Calculated properties

Crystal	Space group	Case	Functional	Remark	Substitution energy E_sub [eV]
Ti2PdAl8 intermetallic	P4/mmm	Hf-for-Ti substitution, 1 out of 8	HSE06 hybrid DFT	-	0.0
yttrium scandium indium nitride (Y3Sc3In2N8)	P2/m	P-for-N substitution (next to 1 In, 2 Sc and 3 Y), 1 out of 16	r²SCAN+D3(BJ)-ATM	-	2.6
15R-zinc(II) sulfide	-	Te-for-S substitution (site 1 of 5), 1 out of 15	PET-MAD-S 1.6 (machine-learned potential)	-	1.3
chalcopyrite CuBS2	-	O-for-S substitution, 1 out of 16	HSE06 hybrid DFT	doubtful: it includes the strain energy of another functional's geometry	-1.7
Zn2TiO4	P4322	Ta substituting for Ti, 1 in 4	r2SCAN meta-GGA	-	1.5
Si8C7Ge	Pmm2	B substituting for C (site 2 of 5), 1 in 14	r²SCAN+D3(BJ)-ATM	-	0.3
Ru3PtGa4 intermetallic	R-3m	Cd-for-Ga substitution (14-fold site), 1 out of 16	r2SCAN meta-GGA	-	1.6
Ti6CSb2	P-62m	Si-for-C substitution, 1 out of 6	DFT (PBEsol)	-	-1.0
Ti6ZnBi intermetallic	Pm-3	Sb-for-Bi substitution, 1 out of 4	r2SCAN meta-GGA	-	-1.2
zirconium titanium telluride (Zr3TiTe8)	-	Bi-for-Te substitution (next to 1 Ti and 2 Zr) in a sheet, 1 out of 24	r2SCAN meta-GGA	doubtful	1.7
molybdenum mononitride	P3m1	Ge-for-Mo substitution, 1 out of 18	r²SCAN+SOC	-	2.5
Ga5As3Se3	Pmm2	Sn-for-Ga substitution (next to 3 As and 1 Se), 1 out of 30	DFT (PBEsol)	doubtful	1.3
Mg3Y2Cu intermetallic	R-3m	Sc-for-Y substitution, 1 out of 8	HSE06 hybrid DFT	-	0.3
Si4Ge3Sn	Cmm2	Co-for-Si substitution (next to 1 Ge, 2 Si and 1 Sn), 1 out of 16	BEEF-vdW	doubtful: it includes the strain energy of another functional's geometry	1.3
hexagonal lanthanum(III) oxide	-	vanadium-for-La substitution, 1 out of 18	WC	doubtful: it includes the strain energy of another functional's geometry	4.2
Pt2B	P63/mmc	Br substituting for B, 1 in 8	DFT (PBEsol)	-	4.3